First-principles data

Crystal  Space group  System  Functional  Density of states within about 0.4 eV of the Fermi level [states/eV per atom]
Ti4AlGeC2  P-6m2  Si substituting for Ge, 1 in 4  PBEsol  0.393